Calculated properties

Within r2SCANh, a neutral Mo interstitial in WMo3S6Te2 [P-6m2] (36-atom cell) (remark: doubtful: the cells may differ in a second way, such as a distortion that only some of them made, so their differences needn't come from the stated change) is found to have a net magnetic moment of the simulation cell (spin only) of 2 μ_B and a maximum atom-resolved spin moment of 0.817 μ_B. Within HSE06 hybrid DFT, RaCd2P2 [P-3m1] is found to have a calculated energy gap of 1.20 eV. Within GGA-PBEsol, a neutral vacancy on the Pd sublattice (site 6 of 7) in Pd₁₁In₅ intermetallic [P2/m, #10] (periodic cell with 32 atoms) is found to have an electronic DOS in a window of about ±0.4 eV centered on the Fermi energy of 0.372 states/eV per atom. Within vdW-DF-cx, the (10-11) surface of Ti4C [R-3m] (10.3 Å film) is found to have a work function of 2.60 eV. Zr₃Nb₃C₂N₄ [P4mm, #99] was studied in SOGGA, where its electronic DOS in a window of about ±0.4 eV centered on the Fermi energy equals 0.357 states/eV per atom. Within DFT-LDA, the (100) surface of Pt5Cu4 [I4/mmm] (8.1 Å film) (remark: doubtful: it includes the strain energy of another functional's geometry) is found to have a surface energy per unit area of 2.37 J/m2. The (100) surface of VPd2 [Immm] (9.4 Å film) was studied in r2SCAN meta-GGA, where its calculated energy gap equals 0.00 eV. Na substituting for Mg in MgMoF5 [C2/c] (1 in 4) was studied in r2SCAN meta-GGA (remark: not the ground state), where its calculated maximum gap around the Fermi energy equals 1.854 eV and its calculated energy gap between occupied and unoccupied states equals 0.000 eV. Within GGA-PBEsol, the (100) surface of SrAu2Sn2 [P4/nmm] (9.3 Å film) is found to have a work function of 3.94 eV. Within r2SCAN+SOC, a neutral Ta vacancy (site 3 of 3) in Ta5Mo3 [P4/mmm] (32-atom cell, Mo-rich) (remark: doubtful: it includes the strain energy of another functional's geometry) is found to have a formation energy of 4.14 eV. A neutral Se antisite on the Mo site (site 1 of 3) in NbMo₃S₂Se₆ [Cm, #8] (24-atom supercell, referenced to the pure elements) was studied in rev-vdW-DF2, where its formation energy equals 5.00 eV. The (001) surface of NiAuSn3 [P21/c] (8.4 Å film) was studied in N12, where its electronic DOS in a window of about ±0.2 eV centered on the Fermi energy equals 0.370 states/eV per atom. A neutral vacancy on the P sublattice (site 4 of 6) in indium gallium aluminum phosphide InGaAl₄P₆ [P3m1, #156] (periodic cell with 48 atoms) was studied in r2SCAN meta-GGA, where its average outward displacement of the defect's nearest neighbors equals -0.141 angstrom and its displacement d_max of the most displaced host atom equals 0.389 angstrom. Within r2SCAN meta-GGA, ordered Bi₂Mo₀.₅W₀.₅O₆ [Cm, #8] is found to have a V/N of 13.8 A^3/atom. Within HSE06 hybrid DFT, I substituting for Se (next to 2 Mg) in BaCa2MgSe4 [Cmcm] (12.5% I) is found to have a calculated maximum gap around the Fermi energy of 2.416 eV, a calculated energy gap between occupied and unoccupied states of 0.074 eV, a net magnetic moment of the simulation cell (spin only) of 0.999 μ_B and a maximum atom-resolved spin moment of 0.068 μ_B. Within HSE06 hybrid DFT, the (110) surface of Hf5RuRh4 [P4/mmm] (9.3 Å film) (remark: doubtful: it includes the strain energy of another functional's geometry) is found to have a surface energy per unit area of 1.63 J/m2.